Simulation summary

atomic Cl adsorbed on Al-terminated θ-CuAl2(001) was studied in detailed balance with unit sticking on optB88-vdW//rev-vdW-DF2 (remark: the same calculation in rev-vdW-DF2 missed its lab check on binding energies), where its log10 of the desorption rate constant in s⁻¹ at 200 °C equals -27.7, its log10 of the desorption rate constant in s⁻¹ at 300 °C equals -20.4 and its log10 of the desorption rate constant in s⁻¹ at 400 °C equals -15.4. The complex formed by S at a substitutional site and Sn at a substitutional site in diamond cubic silicon (total magnetic moment 0 μB for q = +2 and 1 μB for q = +1) was studied in DD-r2SCAN (remark: such values missed their lab check), where its 0 K emission peak width (FWHM) for capture of a CBM electron by the +2 charge state equals 0.06 eV and its emission FWHM at 0 K for hole capture in charge state +1 equals 0.07 eV. Within LAK on r2SCAN geometries, a Ga atom (bonded to 4 O; 3.90 Å from the defect) at an O vacancy holding one H (charge -1; as H on metal; the missing O was bonded to 1 In and 2 Zn; nearest metals In at 1.7 Å, Zn at 1.8 Å, Zn at 1.9 Å, Zn at 2.5 Å and Zn at 3.2 Å) in amorphous InGaZnO4 of low density (5.24 g/cm³) (remark: such values missed their lab check; a learned potential made the glass; metals trap two of the electrons, and in HSE06 such forms are almost never as stable as charge +1; the sign means little, as η is near 1) is found to have a NQCC C_Q for Ga-71 of 15.2 MHz. Within DFT-PBEsol, Al at the Mo(110)/α-quartz SiO2(0001) coincidence interface with O-terminated SiO2 (areal solute density 1/1.19 nm⁻², commensurate 17:6 surface cells, θ = 4.7°, ε(SiO2) = -0.9%, -4.3%) (remark: not checked against measurements; an idealized interface, with no sites tried inside the SiO2; the partner has distorted) is found to have a solute segregation energy to the lowest-energy site from a substitutional site in bulk Mo (negative if bound) of -0.67 eV. a stack of pseudomorphic AlAs on GaAs(001) (interface 2) was studied in hybrid DFT (HSE06) (remark: not checked against measurements), where its conduction band offset (CBM of AlAs less that of GaAs) equals 0.21 eV. Within rev-vdW-DF2//r2SCAN+rVV10, the removal of one surface atom as GeH(g) on initially bare Si0.5Ge0.5(100), with buckled dimers (p(2×2)), after adsorbing 4.9 HF per nm² (surface unit cell of 1.23 nm²) (remark: not checked against measurements; a rebuilt layer, which a real surface needn't reach; an upper bound; one random arrangement of the alloy) is found to have a removal energy of the most easily removed site found, with surface species providing any ligands of 4.46 eV. Within rev-vdW-DF2, an ordered monolayer of the phosphonic acid C18H39O3P (R-PO(OH)2 → RPO3H* + H*, R = octadecyl, H* on a surface anion) on pristine (0001) face of the α polymorph of Al2O3 (molecular coverage 2.56 nm⁻², 1 per periodic cell) (remark: this kind of calculation missed its lab check; such tilts were far too large; protons moved, so the layer isn't quite the equation's product; includes a rearrangement of the surface) is found to have a tail-group tilt (from surface normal) of 63 deg. the gas-phase ligand exchange SiCl(CH3)3 + AlH3 → SiH(CH3)3 + AlH2Cl was studied in PW6B95-D3(BJ)//ωB97X-D3(BJ) (remark: not checked against measurements), where its activation enthalpy at 298 K relative to the separated reactants on the singlet surface equals 1.3 kJ mol⁻¹. the CH2NC(CH3)NC* + O* → CHNC(CH3)NC* + OH* step on the (0001) surface of Ru was studied in r2SCAN+rVV10//rev-vdW-DF2 (remark: the same calculation in rev-vdW-DF2 missed its lab check), where its activation energy relative to the separately adsorbed reactants equals 1.45 eV. Within DFT (r2SCAN), substitutional Mn on the Ru site at the Σ3 (112)[1-10] symmetric tilt grain boundary of CsCl-type RuAl (one solute per 0.87 nm² of GB, occupying the most loosely packed Ru site) (remark: not checked against measurements; the host has moments that may be an artifact) is found to have a solute segregation energy, referenced to a substitutional site in bulk RuAl (negative values favour segregation) of 0.10 eV. The reaction O-H* + MoO2Cl2 → O-MoO2Cl* + HCl at a full inhibitor layer of acetylacetone (enol) (bound by Hacac + OH* → C5H7O2* + H2O; 0.7 per nm²) on methylated amorphous SiO2 with 2.8 × 10¹⁴ Si-CH3/cm² and 1.4 × 10¹⁴ OH/cm² (SiOCH model) (1.45 nm² supercell, gas pressure 10 Pa) was studied in transition-state theory on rev-vdW-DF2//r2SCAN+rVV10 (remark: not checked against measurements; one patch of a glass that a learned potential made; the slab may have a lower form; with estimated vibrations), where its log10 of the site-normalized net reaction rate in s⁻¹ at 250 °C, with competing channels neglected equals -14.8, its log10 of the site-normalized net reaction rate in s⁻¹ at 400 °C, with competing channels neglected equals -11.5 and its log10 of the site-normalized net reaction rate in s⁻¹ at 550 °C, with competing channels neglected equals -9.4. the reaction Co(acac)2(g) + 2 SiH2I2(g) → CoSi2(s) + 3 C2H2(g) + 4 CO(g) + 6 H2(g) + 2 I2(g) (acac: acetylacetonate) was studied in optB88-vdW//rev-vdW-DF2 (remark: this method missed its lab check, putting depositions too far uphill), where its ZPE-uncorrected reaction energy (electronic energies only) equals 14.03 eV, its thermodynamic driving force as ΔG of reaction at 200 °C, each gas at 1 bar equals 4.61 eV, its thermodynamic driving force as ΔG of reaction at 300 °C, each gas at 1 bar equals 2.95 eV and its thermodynamic driving force as ΔG of reaction at 400 °C, each gas at 1 bar equals 1.29 eV. Re3N [P-6m2] (r2SCAN lattice parameters and atomic positions) was studied in PBEsol + Boltzmann transport with a constant mean free path (remark: the same calculation in r2SCAN missed its lab check), where its weak-field ordinary Hall coefficient at 295 K with the magnetic field along the a axis equals 0.226 ×10⁻¹⁰ m³/C, its low-field ordinary Hall coefficient R_H at 295 K for B ∥ c equals -1.93 ×10⁻¹⁰ m³/C and its directional mean of the ordinary Hall coefficient for ω_cτ ≪ 1 at 295 K (R_H < 0 for electrons) equals -0.493 ×10⁻¹⁰ m³/C. Within HSE06-D3(BJ)//r2SCAN+rVV10, the reaction MoCl5 → MoCl4* + Cl* on OH-covered Cu2O(100) (5.6 bridging OH per nm²), a model for native Cu oxide (1.43 nm² surface unit cell) (remark: r2SCAN+rVV10 missed its lab check on barriers; a lower path may exist; a spin crossing wasn't calculated; an electron probably moves on adsorption; includes a rearrangement of the surface; its electronic state is in doubt) is found to have an activation barrier relative to the adsorbed state of 0.49 eV. Within HSE06 on r2SCAN geometries, an O atom (bonded to 3 Ga; to 3 Ga and 1 Zn without the defect; 3.93 Å from the defect) at an O vacancy holding one H (charge -1; as H on metal; the missing O was bonded to 3 Ga; nearest metals Ga at 1.4 Å, Zn at 2.0 Å, Ga at 2.3 Å, Zn at 3.0 Å and Ga at 3.2 Å) in amorphous multicomponent oxide with In, Ga and Zn cations in a mole ratio of 1:2:1 (remark: such values missed their lab check; a learned potential made the glass; metals trap two of the electrons, and in HSE06 such forms are almost never as stable as charge +1) is found to have a ¹⁷O C_Q of 4.08 MHz. Within PBEsol on r2SCAN geometries, Ca_Al at the PSF on the (11-20) plane in aluminum nitride [P6_3mc] (fault vector 1/2[1-101], defect charge q = -1) (remark: not checked against measurements) is found to have an E_seg at the site nearest the fault plane, negative for binding of -0.650 eV.